Calculated properties

optB88-vdW//rev-vdW-DF2 run on AlClI on Al/Co-terminated CoAl(110) (remark: the same calculation in rev-vdW-DF2 missed its lab check; a bond is so stretched that an adsorbate may be little more than its pieces; some starts fell apart, so it may be short-lived) finished: ΔE_form (ref. Al(s), HCl(g), HI(g), H2(g)) = -4.70 eV
DD-PBE0 run on one F atom replacing one O atom in amorphous In-Ga-Zn oxide (In:Ga:Zn atomic ratio 5:1:6), at an O site originally bonded to Zn at 1.90 Å, Zn at 1.93 Å, In at 2.09 Å, Fermi level at the conduction band minimum, against ½F2 and ½O2 (remark: a learned potential made the glass; not checked against measurements; one site in one model; the ion has left its site, so it's more like an interstitial near a neutral vacancy; includes a lasting rearrangement of the glass) finished: defect formation energy, q = -1 = 0.18 eV